First-principles data

Within DFT (PBEsol), V₂N (I4₁/amd, No. 141) (applied [110]–[001] shear of +1.12%) is found to have an electronic DOS in a window of about ±0.2 eV centered on the Fermi energy of 0.877 states/eV per atom, a strain energy per atom of 0.410 meV atom⁻¹ and a τ of 1.121 GPa. Within DFT (PBEsol), LaCrAsS (P4/nmm) is found to have an electronic DOS in a window of about ±0.2 eV centered on the Fermi energy of 0.234 states/eV per atom and a largest on-site spin moment of 2.821 μB. Within LDA (VWN), orthorhombic WP is found to have an electronic DOS in a window of about ±0.2 eV centered on the Fermi energy of 0.404 states/eV per atom. Within DFT (PBE), WC-type NbN is found to have an electronic DOS in a window of about ±0.2 eV centered on the Fermi energy of 0.112 states/eV per atom and a total energy with respect to the P63/mmc structure of -21.99 meV atom⁻¹. MoReSe₄ (Cm, No. 8) was studied in SCAN, where its electronic DOS in a window of about ±0.2 eV centered on the Fermi energy equals 0.401 states/eV per atom. Co₂PtNi₂ (R-3m, No. 166) (ε_biax = -0.8% in the (0001) plane) was studied in DFT (PBE), where its electronic DOS in a window of about ±0.2 eV centered on the Fermi energy equals 1.170 states/eV per atom, its degree of spin polarisation around EF equals -72.64 % and its largest on-site spin moment equals 1.821 μB. VSnTiSe6 (P3m1) was studied in rev-vdW-DF2, where its electronic DOS in a window of about ±0.2 eV centered on the Fermi energy equals 0.404 states/eV per atom, its degree of spin polarisation around EF equals 46.35 % and its largest on-site spin moment equals 1.247 μB. LaMnAu₂ (P4/mmm, No. 123) (ε_biax = +1% in the (001) plane) was studied in revPBE, where its electronic DOS in a window of about ±0.2 eV centered on the Fermi energy equals 0.673 states/eV per atom, its average vF equals 4.290 10⁵ m/s, its degree of spin polarisation around EF equals -27.43 % and its largest on-site spin moment equals 3.929 μB. ZrTiN₂ (R-3m, No. 166) (ε_biax = -1.2% in the (0001) plane) was studied in r2SCAN meta-GGA, where its electronic DOS in a window of about ±0.2 eV centered on the Fermi energy equals 0.385 states/eV per atom. Within DFT (PBE), WMoSi₄ (C2/m, No. 12) (ε_biax = -2% in the (001) plane) is found to have an electronic DOS in a window of about ±0.2 eV centered on the Fermi energy of 0.088 states/eV per atom. Within DFT-LDA, LaInGa (P-6m2, No. 187) is found to have an electronic DOS in a window of about ±0.2 eV centered on the Fermi energy of 0.567 states/eV per atom and an average vF of 4.801 10⁵ m/s. TaIrO4 (Cmmm) was studied in r2SCAN meta-GGA, where its electronic DOS in a window of about ±0.2 eV centered on the Fermi energy equals 0.184 states/eV per atom.